First-principles data

EAM (force field) gives PdAuPb$_8$ (space group C222) (remark: doubtful: the cell and its end members may not have kept one structure) an AuPb$_4$–PdPb$_4$ mixing energy (Ccce endmembers as reference) of -0.194 meV atom⁻¹.